Calculated properties

ordered Zn0.25Cd0.75S0.5Te0.5 in Fmm2; r2SCAN; minimum optical phonon frequency ω_min at the Γ point (imaginary modes negative): 46.31 cm-1
BaPdZn2Al in Imm2, at 2 GPa; PET-MAD-S 1.6 (machine-learned potential); minimum optical phonon frequency ω_min at the Γ point (imaginary modes negative): 48.62 cm-1